crystal & symmetry & functional & volume [Å³/atom] \\
\hline
ruthenium sulfide (RuS$_{4}$) & C2/c, monoclinic & r²SCAN+D3(BJ) & 21.9 \\